Simulation summary

Within r²SCAN, Sc4Rh2PdIn [R-3m] is found to have a spectral position of the reflectivity minimum of 480 nm and a reflectance at the dip of 31 %.
La2Cu3In [Fmmm] was studied in r²SCAN, where its partial DOS of La 5d states at E_F per eV and La atom equals 1.17, its partial DOS of La 4f states at E_F per eV and La atom equals 0.13, its partial DOS of Cu 3d states at E_F per eV and Cu atom equals 0.12, its partial DOS of In 5s states at E_F per eV and In atom equals 0.039 and its partial DOS of In 5p states at E_F per eV and In atom equals 1.57.